First-principles data

Calculations on La₂NP (R3̄m) (under biaxial strain of -1.5% in the (0001) plane) with vdW-DF2 (remark: doubtful) yield an average DOS within approximately ±0.2 eV of the Fermi level of 0.075 states/eV per atom.

Calculations on Pb₅C₃Ge₂ (P3m1) (under 1 GPa pressure) with PET-MAD-S 1.6 (machine-learned potential) yield an average volume per atom of 23 Å^3/atom.

Calculations on ordered Ga₀.₅Al₀.₅P₀.₅Sb₀.₅ (P3m1) with PBE yield a Hill-averaged shear modulus GH of 31.95 GPa, a Young's modulus E in the Hill approximation of 80.99 GPa, a single-crystal elastic constant C11 of 101.1 GPa, a single-crystal elastic constant C12 of 42.93 GPa, a single-crystal elastic constant C13 of 26.46 GPa and a single-crystal elastic constant C33 of 129.2 GPa.

Calculations on tetragonal SrTiO₃ with LDA yield a ΔE (vs. P63/mmc phase) of -62.93 meV/atom.